[MS1] AlBP2 (P3m1), +0.5% uniaxial strain along [1-100]: E_strain = 0.229 meV per atom, σ (uniaxial, tension positive) = 0.970 GPa
[PET-OMat-S (machine-learned potential)] WO₃ (No. 14), strained +1.2% in shear between [001] and [010] (remark: doubtful): E_strain = 0.741 meV per atom, tangential stress = 0.863 GPa
[PBEsol] In₂GaP₃ (No. 156), -1.5% equibiaxial strain in (0001): E_strain = 5.136 meV per atom, mean in-plane stress σ∥ (positive = tensile) = -2.312 GPa
[MACE-MPA-0 (machine-learned potential)] InB₄NAs₄ (No. 160), +1.2% equibiaxial strain in (10-10): E_strain = 2.844 meV per atom, mean in-plane stress σ∥ (positive = tensile) = 2.620 GPa
[SevenNet-0 (machine-learned potential)] Ag₂In (No. 63), (001)-plane biaxial strain: +1.5%, cell clamped out of plane: E_strain = 3.813 meV per atom, mean in-plane stress σ∥ (positive = tensile) = 1.959 GPa
[rev-vdW-DF2] ZrS₃ (No. 11), -2.4% equibiaxial strain in (001): E_strain = 11.27 meV per atom, mean in-plane stress σ∥ (positive = tensile) = -3.757 GPa
[r2SCAN] Ag₃SO₄F (No. 215), ε_[110] = -1%, uniaxial: E_strain = 0.099 meV per atom, σ (uniaxial, tension positive) = -0.218 GPa
[PBEsol+D3] GaAs, +1% equibiaxial strain in (110): E_strain = 2.118 meV per atom, mean in-plane stress σ∥ (positive = tensile) = 1.500 GPa
[GFN1-xTB (tight binding)] GaAl₂As₃ (No. 119), +1.2% equibiaxial strain in (110): E_strain = 1.584 meV per atom, mean in-plane stress σ∥ (positive = tensile) = 0.922 GPa
[rigid-ion Morse (force field)] BaSr₂ZnSi₂O₈ (No. 164), -1.5% equibiaxial strain in (11-20): E_strain = 3.909 meV per atom, mean in-plane stress σ∥ (positive = tensile) = -3.224 GPa
[r2SCAN+D3(BJ)-ATM] Al6Si5 (R-3c), -2.4% biaxial strain in the (0001) plane: E_strain = 12.19 meV per atom, mean in-plane stress σ∥ (positive = tensile) = -4.371 GPa
[r2SCAN] ScZnRhO₄ (No. 74), +1.5% equibiaxial strain in (100): E_strain = 4.119 meV per atom, mean in-plane stress σ∥ (positive = tensile) = 3.870 GPa
[r2SCAN] K2PbSe2O8 (R-3m), -2.4% biaxial strain in the (11-20) plane: E_strain = 4.818 meV per atom, mean in-plane stress σ∥ (positive = tensile) = -2.193 GPa
[PET-OMAD-S (machine-learned potential)] Cu2HgSiSeTe3 (Cm), -1.2% uniaxial strain along [100]: E_strain = 0.571 meV per atom, σ (uniaxial, tension positive) = -0.581 GPa
[LDA] B₂AsN (No. 115), (001)-plane biaxial strain: +1.5%, cell clamped out of plane: E_strain = 6.271 meV per atom, mean in-plane stress σ∥ (positive = tensile) = 7.319 GPa
[rVV10] Cd₃GeI₈ (No. 166), (0001)-plane biaxial strain: +1%, cell clamped out of plane: E_strain = 1.236 meV per atom, mean in-plane stress σ∥ (positive = tensile) = 0.526 GPa